First-principles data

According to DFT-PBE, BaCO3 in No. 160 (+3% uniaxial strain along [0001]) has a strain energy Es of 1.114 meV per atom and a uniaxial stress σ (positive in tension) of 0.778 GPa.
At the DFT-r2SCAN level, Ti2NbCN2 in No. 139 (on the lattice of Ti2VCN2) shows a near-Fermi-level density of states (DOS, window half-width ≈ 0.2 eV) of 0.299 states/eV per atom, a direction-averaged Drude plasma frequency of 6.862 eV, a bare in-plane plasma frequency ωp,ab of 7.939 eV, an intraband plasma frequency ωp (E ∥ c) of 3.900 eV, a mean ρ0 × λ over crystal directions of 8.159 10⁻¹⁶ Ω m² and a ρ0λ within the basal plane of 6.198 10⁻¹⁶ Ω m².